LAK on r2SCAN geometries predicts that a Ga atom (bonded to 4 O; 3.12 Å from the defect) (the higher in coupling of 2 such) at an O vacancy holding one H (charge -1; as H on metal; the missing O was bonded to 2 Ga and 1 Zn; nearest metals Ga at 1.6 Å, Ga at 1.6 Å, Zn at 2.3 Å, Ga at 2.9 Å and Ga at 3.1 Å) in amorphous Ga-Zn oxide (Ga:Zn = 5:1) (remark: such values missed their lab check; a learned potential made the glass; metals trap two of the electrons) has a quadrupole coupling C_Q of ⁷¹Ga of 14.6 MHz. LAK on r2SCAN geometries predicts that a Ga atom (bonded to 4 O at 1.79 to 1.89 Å) in amorphous In-Ga-Zn oxide (In:Ga:Zn = 2:3:1) (defect-free, quenched sample 8) (remark: such values missed their lab check; a learned potential made the glass) has a quadrupole coupling C_Q of ⁷¹Ga of 16.5 MHz. LAK on r2SCAN geometries predicts that a Ga atom (bonded to 4 O; 3.17 Å from the defect) at an O vacancy (charge +2; the missing O was bonded to 3 Ga; nearest metals Ga at 2.0 Å, Ga at 2.2 Å, Ga at 2.3 Å, Ga at 3.2 Å and In at 3.5 Å) in amorphous In-Ga oxide (In:Ga = 1:1) (remark: such values missed their lab check; a learned potential made the glass; the sign means little, as η is near 1) has a quadrupole coupling C_Q of ⁷¹Ga of -10.1 MHz. LAK on r2SCAN geometries gives a Ga atom (bonded to 5 O at 1.91 to 2.01 Å) in amorphous oxide of In and Ga in the atomic ratio 2:1 (sample 7, generated by quenching, no defect introduced) (remark: such values missed their lab check; a learned potential made the glass) a quadrupole coupling C_Q of ⁷¹Ga of 24.3 MHz. LAK on r2SCAN geometries gives a Ga atom (bonded to 4 O; 2.35 Å from the defect) at interstitial H (charge +1; as a hydroxyl; nearest metals Ga at 2.3 Å, Ga at 2.3 Å, Ga at 2.5 Å, Ga at 2.5 Å and Ga at 3.1 Å) in amorphous Ga2O3 (remark: such values missed their lab check; a learned potential made the glass) a quadrupole coupling C_Q of ⁷¹Ga of 19.8 MHz. r2SCAN gives a Ga atom (bonded to 4 O; 3.16 Å from the defect) at interstitial H (charge -1; as H on metal; nearest metals Zn at 1.7 Å, Zn at 1.8 Å, Ga at 3.0 Å, Ga at 3.1 Å and Ga at 3.1 Å) in amorphous Ga-Zn oxide (Ga:Zn = 1:1) (remark: such values missed their lab check; a learned potential made the glass; usually not the lowest form at this charge) a quadrupole coupling C_Q of ⁷¹Ga of -6.9 MHz and a field-gradient asymmetry η of 0.76. r2SCAN gives a Ga atom (neighbours O at 1.83, 1.90 and 1.91 Å; H at 1.52 Å; nearest metal Zn at 2.85 Å; 1.52 Å from the defect) at an O vacancy holding one H (charge -1; as H on metal; the missing O was bonded to 1 In, 1 Ga and 1 Zn; nearest metals Zn at 1.7 Å, In at 1.9 Å, Ga at 2.3 Å, Ga at 2.6 Å and Ga at 3.1 Å) in amorphous InGaZnO4 (remark: such values missed their lab check; a learned potential made the glass; it may ionize in a larger cell; metals trap two of the electrons, and in HSE06 such forms are almost never as stable as charge +1) a quadrupole coupling C_Q of ⁷¹Ga of -36.3 MHz and a field-gradient asymmetry η of 0.42. LAK on r2SCAN geometries predicts that a Ga atom (bonded to 4 O; 3.84 Å from the defect) at interstitial H (charge +1; as a hydroxyl; nearest metals Zn at 2.4 Å, In at 2.7 Å, In at 2.8 Å, Zn at 2.9 Å and Ga at 3.2 Å) in amorphous In-Ga-Zn oxide (In:Ga:Zn = 1:4:1) (remark: such values missed their lab check; a learned potential made the glass) has a quadrupole coupling C_Q of ⁷¹Ga of 12.9 MHz. r2SCAN predicts that a Ga atom (bonded to 4 O; 3.06 Å from the defect) at interstitial H (charge -1; as a hydroxyl; nearest metals Zn at 2.2 Å, Zn at 2.5 Å, Ga at 2.5 Å, Ga at 2.7 Å and Ga at 2.7 Å) in amorphous oxide of Ga and Zn in the atomic ratio 2:1 (remark: such values missed their lab check; a learned potential made the glass; the structure isn't a minimum in HSE06; metals trap two of the electrons; includes a lasting rearrangement of the glass) has a quadrupole coupling C_Q of ⁷¹Ga of 15.7 MHz and a field-gradient asymmetry η of 0.49. HSE06 on r2SCAN geometries gives a Ga atom (bonded to 4 O; 3.74 Å from the defect) at an O vacancy holding one H (charge -1; as H on metal; the missing O was bonded to 1 In and 2 Zn; nearest metals Zn at 1.6 Å, Zn at 1.8 Å, In at 1.8 Å, Zn at 2.8 Å and In at 2.9 Å) in amorphous oxide with a metal composition of In:Ga:Zn = 1:1:4 (remark: such values missed their lab check; a learned potential made the glass; metals trap two of the electrons, and in HSE06 such forms are almost never as stable as charge +1; the sign means little, as η is near 1) a quadrupole coupling C_Q of ⁷¹Ga of 13.5 MHz. LAK on r2SCAN geometries gives a Ga atom (bonded to 4 O; 2.65 Å from the defect) at interstitial H (charge -1; as a hydroxyl; nearest metals Ga at 2.3 Å, Ga at 2.5 Å, Ga at 2.6 Å, Ga at 2.7 Å and Ga at 2.9 Å) in amorphous oxide of In and Ga in the atomic ratio 1:5 (remark: such values missed their lab check; a learned potential made the glass; metals trap two of the electrons, and in HSE06 such forms are almost never as stable as charge +1; includes a lasting rearrangement of the glass) a quadrupole coupling C_Q of ⁷¹Ga of 16.9 MHz. r2SCAN gives a Ga atom (bonded to 4 O; 3.96 Å from the defect) at an O vacancy (charge 0; the missing O was bonded to 1 In and 2 Ga; nearest metals In at 1.6 Å, Ga at 1.7 Å, Ga at 2.2 Å, Zn at 3.4 Å and Zn at 3.5 Å) in amorphous oxide with a metal composition of In:Ga:Zn = 2:1:1 (remark: such values missed their lab check; a learned potential made the glass) a quadrupole coupling C_Q of ⁷¹Ga of -11.9 MHz and a field-gradient asymmetry η of 0.73.